Simulation summary

Compound & Space group & System & Theory & Remark & Result \\
\hline
InAl$_3$As$_4$ (indium aluminum arsenide) & P$\bar{4}$3m, cubic & (331)-oriented surface & r2SCAN meta-GGA & may be polar & surface energy 0.95 J/m² \\
Zn5TeSe4 & I-4m2 & - & HSE06 hybrid DFT & - & calculated least direct gap 2.13 eV \\
CaMnC (calcium manganese carbide) & P4/nmm, tetragonal & - & r2SCAN+rVV10 & - & exfoliation energy 93.41 meV/Å² \\
orthorhombic lutetium chromite & - & - & r2SCAN+U (on a learned potential's structures, which DFT didn't relax again where its forces were small, with any size correction from that potential's own relaxations) & here with no correction for the supercell's size & migration barrier for O by vacancies in all three directions 1.24 eV \\